First-principles data

Formula & Symmetry & Theory & Bulk modulus [GPa] \\
\hline
Ag3Al5 & R3m & r2SCAN & 100 \\
silver iron vanadium oxide (Ag₃FeV₂O₈) & C2/c & r2SCAN & 94 \\